Calculated properties

* CsTlF4 (I4_1/a): HSE06 calculated band gap 4.8 eV
* ThRhBi (F-43m): HSE06 calculated band gap 1.0 eV
* YTeI (Pmmn): HSE06 calculated band gap 2.0 eV
* KLaNbMoO6 (C2/m): HSE06 calculated band gap 2.2 eV
* LiTi2Al (Fm-3m): PBE calculated band gap 0.0 eV
* K6O(CO3)2 (R-3): r2SCAN calculated band gap 2.1 eV
* otavite (CdCO3): an optimally tuned hybrid with spin-orbit coupling calculated band gap 6.2 eV
* NaTlPb2F6 (P3m1): HSE06 calculated band gap 4.6 eV
* RbBiSe2 (R-3m): DD-RSH-CAM with spin-orbit coupling calculated band gap 1.4 eV
* Sr2TiSnO6 (P2_1/c): HSE06 calculated band gap 4.8 eV
* SrLuCuS3 (Cmcm): DD-r2SCANH with spin-orbit coupling calculated band gap 2.6 eV
* Li5V3O8 (R-3m): r2SCAN calculated band gap 0.5 eV